First-principles data

hexagonal MoP [P-6m2, hexagonal], B trapped at a vacancy of P, B at a site neighboring 6 Mo; RPBE on rescaled r²SCAN geometries (remark: not checked against measurements); binding energy of interstitial boron to the vacancy excluding ZPE (positive for attraction): 4.10 eV; energy released when the vacancy captures an interstitial B atom (positive if exothermic, with r²SCAN zero-point correction): 4.11 eV
O diffusion along the Σ5(310)[001] STGB in fcc Ir; DFT-r2SCAN (remark: this method missed its lab check); activation energy for diffusion along [001] (including any defect formation energy): 1.42 eV; activation energy for diffusion along [1-30] (including any defect formation energy): 1.03 eV; activation energy difference relative to bulk diffusion, along the easiest direction: -1.84 eV; activation energy in the easiest direction minus the bulk value, plus the segregation energy: -3.34 eV
amorphous In-Ga-Zn-O (In:Ga:Zn = 2:1:1), O atom (of a hydroxyl; neighbours In at 2.18 Å (which has 5 O), In at 2.30 Å (6 O), In at 2.31 Å (5 O); H at 0.973 Å; 0.97 Å from the defect) at an O vacancy holding two H (charge +2; as one H on metal and a hydroxyl; the missing O was bonded to 1 In, 2 Ga and 1 Zn; nearest metals Ga at 1.7 Å, Zn at 2.0 Å, In at 2.2 Å, Ga at 2.9 Å and In at 3.8 Å); DFT-r2SCAN (remark: such values missed their lab check; a learned potential made the glass); ¹⁷O NMR quadrupolar coupling parameter C_Q: -6.48 MHz; EFG asymmetry parameter η: 0.45
amorphous indium zinc oxide with an atomic In:Zn ratio of 1:2, Zn atom (bonded to 4 O; 2.94 Å from the defect) at an O vacancy holding two H (charge +2; as one H on metal and a hydroxyl; the missing O was bonded to 2 In and 2 Zn; nearest metals Zn at 1.9 Å, In at 2.4 Å, Zn at 2.7 Å, In at 2.7 Å and Zn at 3.1 Å); LAK on r²SCAN geometries (remark: such values missed their lab check; a learned potential made the glass; the sign means little, as η is near 1); ⁶⁷Zn NQCC (C_Q): -16.5 MHz
Ga2O3 with an amorphous structure, Ga atom (bonded to 4 O; 3.22 Å from the defect) at an O vacancy holding one H (charge +1; as H on metal; the missing O was bonded to 3 Ga; nearest metals Ga at 1.7 Å, Ga at 1.9 Å, Ga at 2.8 Å, Ga at 2.9 Å and Ga at 3.2 Å); HSE06 on r²SCAN geometries (remark: such values missed their lab check; a learned potential made the glass); ⁷¹Ga quadrupole coupling C_Q (eQV_zz/h): 18.0 MHz
orthorhombic ZrSi2 [Cmcm, orthorhombic], sodium diffusion via vacancies, on Si's site, paired with a Si vacancy, axes c < a < b, rich limits from the pure elements or spontaneous vacancy formation, competing phases ignored; RPBE on r²SCAN geometries (remark: the same calculation in r2SCAN missed its lab check; diffusion in real samples may be far faster); Ea for diffusion, equilibrium cv, Zr-rich: 1.11 eV; Ea for diffusion, equilibrium cv, Si-rich: 1.94 eV
aqueous-phase attack of the H2PO4⁻ ion that cleaves the Si–N bond of Si(OH)2F-NHSiH3 (a cluster representing silicon nitride), explicit solvation by 3 further H2O, 1 mol dm⁻³ etchant, by an associative mechanism; r²SCAN-D4/SMD//B3LYP-D4 (remark: this method missed its lab check); free energy of the product complex with respect to the isolated reactants at 25 °C: -37.7 kJ mol⁻¹
amorphous Al2O3 on an amorphous SiO2 substrate, Al atom (bonded to 3 O at 1.78 to 1.86 Å and 1 Al at 2.67 Å; 1.6 Å from the defect's centre; 4.0 Å into the amorphous Al2O3 from the interface) at an O vacancy (charge -2; 5.2 Å into the amorphous Al2O3 from the interface) in a stack; DFT-HSE06 (remark: one small model of the interface); IAO-derived net atomic charge q(Al) in the ground state: 0.86 e
AlN, titanium-silicon pair (TiAl–SiAl), charge +1, C1 symmetry, atom: the defect's Si, with 4 N as neighbours; HSE06 at r²SCAN's lattice; largest wavenumber from the one-atom partial Hessian (rest of the lattice frozen): 577 cm-1
process e⁻ + La(NCO)3 → La(NCO)2 + NCO⁻ (dissociative attachment, gas phase); ωB97M-V//ωB97X-D3(BJ) (remark: not checked against measurements); thermochemical threshold at 0 K: 1.80 eV
C on Si's site near the interface of SiO2 on 4H-SiC(11-20), 2.3 Å into the 4H-SiC from interface 1, at a site bonded to 4 C; TASK (remark: one site in one model; shallow levels aren't counted); energetically favored charge state across the whole 4H-SiC bandgap: 0.00 e
clean Cu2O(111) slab, surface Cu atom (bonded to 2 H and O, and to C of the adsorbate; 0.6 Å below the adsorbate-free surface's top heavy atom) beside reacted AlMe2(OiPr) (split into C4H10AlO (on Cu and O) and CH3 (on O)), areal coverage of 0.81 per square nanometer; HSE06 ΔSCF on r²SCAN+rVV10 geometries (remark: its lab check passed, but had no case like this; another termination may be more stable; the surface is metastable, as it has a lower form; includes a rearrangement of the slab; other products may be lower; less sure for a transition metal in a compound); Cu 2p3/2 BE shift from the substrate signal: 0.76 eV
hydroxylated hexagonal La2O3(0001), with 10.0 OH per nm², etch step HF(g) → F (on 1 La) + H (on 1 OH), with the surface's La-O parted (HF splitting its H-F bond, starting over La and O), 1.20 nm² cell; r²SCAN+rVV10 (remark: not checked against measurements; other bonds change too; the surface has many forms, and lower ones may exist; the surface is metastable, as it has a lower form); ΔE of the same dissociation, separated reactants to lowest-energy product found, bonding not necessarily as in the equation: -1.89 eV
alpha-quartz GeO2 [P3121], Mg on Ge's site, in its lowest form at each charge; DFT-HSE06 (remark: a doubtful state; the supercell may bias an open shell's anisotropy; not checked against measurements); (0/-1) charge transition level above the VBM at -1.5% hydrostatic volume change: 2.369 eV; (0/-1) charge transition level above the VBM at +1.5% hydrostatic volume change: 2.250 eV; Fermi level above EV at which the stable charge state changes between 0 and -1, with -2% biaxial strain in the (001) plane: 2.539 eV; Fermi level above EV at which the stable charge state changes between 0 and -1, with +2% biaxial strain in the (001) plane: 2.040 eV; ε(0/-1) − E_VBM for the lowest-energy orientation under [100] uniaxial stress at -1% strain: 2.431 eV; ε(0/-1) − E_VBM for the lowest-energy orientation under [100] uniaxial stress at +1% strain: 2.332 eV
molybdenite (MoS2) [P63/mmc, hexagonal], phosphorus-oxygen pair (PS–OS), 2H, expt. lattice, q = -1, defect point group C_3v; DFT-HSE06; average O–Mo bond length over 3 bonds to the defect O: 2.053 Å; average P–Mo bond length over 3 bonds to the defect P: 2.428 Å
HI on Cl-precovered Ru(0001) (5.9 Cl/nm²), surface cell area 1.02 nm²; optB88-vdW//rev-vdW-DF2 (remark: the same calculation in rev-vdW-DF2 missed its lab check on clean surfaces); Ead (negative = bound): -0.92 eV
galena (PbS) [Fm-3m, cubic], chlorine substitutional on sulfur (ClS), dopant-favourable growth limit, (Δμ_Cl, Δμ_S) = (-2.19, -1.34) eV with respect to the elements; r²SCAN+rVV10 with HSE06 band edges + a hydrogenic model with r²SCAN's band mass (remark: not checked against measurements); formation energy at the VBM for charge state 0: 0.40 eV
reaction Rh(hfac)(CO)2* + O* → Rh(CF3C(O)CC(CF3)O)(CO)2* + OH* on Rh(111) precovered with 7.6 O per nm², 1.57 nm² cell, hfac: hexafluoroacetylacetonate; harmonic transition-state theory on optB88-vdW//rev-vdW-DF2 (remark: the same calculation in rev-vdW-DF2 missed its lab check on clean surfaces' barriers; the layer rearranges into a higher form than its reference, and a lower one may exist; the layer has a lower arrangement that the search missed; the barrier may be too high, as the path starts above the reactants' lowest state; the search may have missed a lower arrangement of the layer; may be too fast, as any rise to the separated fragments isn't counted); log₁₀(k1/s⁻¹), forward step, per site with θ = 1 for each adsorbed reactant, T = 200 °C: -14.3; log₁₀(k1/s⁻¹), forward step, per site with θ = 1 for each adsorbed reactant, T = 300 °C: -9.6; log₁₀(k1/s⁻¹), forward step, per site with θ = 1 for each adsorbed reactant, T = 400 °C: -6.3
amorphous indium gallium oxide with an atomic In:Ga ratio of 1:1, O atom (neighbours Ga at 1.92 Å (which has 4 O), In at 2.15 Å (5 O), In at 2.25 Å (6 O), In at 2.34 Å (6 O); 3.96 Å from the defect) at an O vacancy (charge +2; the missing O was bonded to 1 In and 2 Ga; nearest metals Ga at 2.1 Å, In at 2.3 Å, Ga at 2.4 Å, Ga at 3.0 Å and In at 3.5 Å); HSE06 on r²SCAN geometries (remark: such values missed their lab check; a learned potential made the glass); ¹⁷O NMR quadrupolar coupling parameter C_Q: 4.00 MHz; EFG asymmetry parameter η: 0.33
amorphous InGaZnO4 cooled from the melt at 3 K/ps, O atom (bonded to 3 In and 1 Ga at 1.80 to 2.52 Å), defect-free quenched configuration #6; DFT-r2SCAN (remark: such values missed their lab check; a learned potential made the glass; the sign means little, as η is near 1); ¹⁷O NMR quadrupolar coupling parameter C_Q: -2.27 MHz; EFG asymmetry parameter η: 0.94
perovskite BaZrO3 with 1 Bi for Ba and 1 Li for Ba in 8 formula units, lowest arrangement found, stress-free, space group P4mm; r²SCAN+rVV10 (remark: not checked against measurements); fractional contribution of oxygen to the valence band edge: 0.99; Zr-projected weight of the conduction band edge: 0.86; O-projected weight of the conduction band edge: 0.08; Ba-projected weight of the conduction band edge: 0.05
OH⁻-mediated Ta–O bond scission in the Ta2O5 model cluster TaO(OH)2-OTaO(OH)2 in water, 2 additional explicit water molecules, 1 M etchant, hydrolysis; ωB97M-V/C-PCM//B3LYP-D4 (remark: this method missed its lab check; in ωB97M-V/SMD it lies below a neighboring minimum, so is no barrier from that side; includes the metal's uptake of water; the metal may hold too few waters; forms with a further bridge, which can be much lower, were left out); ΔG(TS) relative to separated reactants (Ta–O bond breaking, H transfer, 25 °C): -115.0 kJ mol⁻¹
bare tetragonal SrTiO3(001), TiO2-ended, ordered monolayer of the phosphonic acid C18H39O3P (R-PO(OH)2 → RPO3H* + H*, R = octadecyl, H* on a surface anion), packing density 2.2 molecules/nm², 2 per supercell; rev-vdW-DF2 (remark: this kind of calculation missed its lab check); monolayer thickness d between the uppermost atoms of the uncoated substrate and of the molecules, neglecting H: 12.6 Å
fluorinated alpha-Al2O3(0001), 10.2 F/nm², ligand transfer F* + BCl3 → Cl* + BFCl2, which hands Cl to a top Al atom (originally bonded to 2 O and 2 F), 1.37 nm² surface cell; RPBE//r²SCAN+rVV10 (remark: not checked against measurements; the starting site has a lower form); ΔE_ads before reaction (negative if bound): 0.49 eV; energy of reaction between the separated reactants and the separated products: -0.29 eV; E(adsorbed products) − E(separated reactants): 0.21 eV; ΔE_des of the gaseous product: -0.49 eV
an extra W atom in amorphous Si4O5N2, charge +1, Fermi level at mid-gap, mean over cells' lowest sites; DD-PBE0 on r²SCAN geometries (remark: not checked against measurements; a learned potential made the glass); E_sol vs. isolated W atom: -3.11 eV
reactant complex of the gas-phase abstraction Cu(Me-amd) + OH → Cu(CH3NC(CH2)NCH3) + H2O, doublet; Me-amd: N,N'-dimethylacetamidinate; PW6B95-D3(BJ)//ωB97X-D3(BJ) (remark: not checked against measurements); ΔH_298 with respect to the isolated reactants: -284.6 kJ mol⁻¹
fluorinated anatase TiO2(101) with 5.2 terminal and 5.2 bridging F per nm², after replacement of 1.7 O per nm² by 2 F each, removal of one surface atom as TiF4(g), 1.16 nm² surface cell; HSE06//r²SCAN+rVV10 (remark: not checked against measurements; a rebuilt layer, which a real surface needn't reach; an upper bound); removal energy at the easiest site found, with any ligands taken from the surface: 0.83 eV
3C-SiC [F-43m], Cu on Si's site, 3C polytype, charge -2, spin 1/2, about C1 symmetry, nucleus: C with 3 Si at 1.81 to 1.84 Å and 1 Cu at 2.01 Å, 2.01 Å from the atom with the most spin; DD-PBE0 on HSE06 geometries; A_iso(¹³C): 32.9 MHz; b(¹³C) (where A∥ = a + 2b): 15.1 MHz; N↑ − N↓ in the atom's Voronoi cell: 0.154 electrons
Zn on Si's site near the interface of amorphous SiO2 on amorphous InGaZnO4 (model 2), distance to interface 2 = 5.7 Å, in a-SiO2, O coordination number 4; DFT-r2SCAN (remark: one site in one model; the same calculation in HSE06 missed its lab check); (-1/-2) charge transition level above the a-InGaZnO4 VBM: 1.51 eV
β-Si3N4(0001) with 6.0 NH2 and 6.0 NH per nm², band of the wag of NH2 bonded to Hf and Si (the lower in wavenumber of 2 such; one mode per cell) at the reacting site before the step N-HfCl(NH2)2* + NH3 → N-Hf(NH2)3* + HCl (earlier: HfCl4 binds at N-H and loses Cl as HCl, then NH3 replaces the grafted group's Cl with NH2, releasing HCl (twice)), 1.5 nm² cell; DFT-PBEsol (remark: such values missed their lab check in r2SCAN+rVV10); harmonic frequency: 821 cm-1
F on N's site with added H near the interface of Si3N4 on the polar faces of GaN, in the GaN, 3.2 Å away from interface 1 with Si3N4, gallium face (0001); DFT-HSE06 (remark: one site in one model; its depth differs with its charge; not checked against measurements); binding energy of H relative to an interstitial H 4.9 Å into the GaN, EF at the VBM of GaN (positive = bound): -1.11 eV
cubic W [Pm-3n, cubic], Br trapped at a vacancy, lowest in energy of the symmetry-distinct W sites; DFT-r2SCAN (remark: not checked against measurements); log10 of the vacancy-to-host-atom ratio at which half of the bromine is trapped at 100 °C: -106.8; log10 of the vacancy-to-host-atom ratio at which half of the bromine is trapped at 400 °C: -59.5; log10 of the vacancy-to-host-atom ratio at which half of the bromine is trapped at 800 °C: -37.6